Computed values

DFT-LDA gives gold substituting for palladium (Au(Pd)) in L12 FePd3 (space group Pm-3m, no. 221) (1 out of 24) (remark: doubtful) a net spin magnetic moment per cell of 32.45 μ_B.